At the PBEsol on HSE06 geometries level, a complex of B substituting for Al and Ga substituting for Al in aluminium nitride (charge +1, spin 1/2, about C1 symmetry, nucleus: Al with 4 N at 1.87 to 1.90 Å, 1.9 Å from the atom with the most spin) shows an e²qQ/h of ²⁷Al of 4.92 MHz and a net unpaired spin inside the atomic Voronoi polyhedron of 0.003 electrons.